Calculated properties

Calculations on Al incorporated on the Sn sublattice complexed with Ta incorporated on the Sn sublattice (Al_{Sn}–Ta_{Sn}) in cassiterite (SnO2) (charge +1, spin 1/2, about Cs symmetry, nucleus: Sn with 6 O at 2.03 to 2.25 Å, 2.25 Å from the atom with the most spin) with DD-PBE0 on HSE06 geometries (remark: the isotropic part lacks core polarization) yield a ¹¹⁹Sn isotropic hyperfine parameter of 81.1 MHz and a ¹¹⁹Sn dipolar hyperfine coupling T (A∥ = a_iso + 2T) of 5.54 MHz.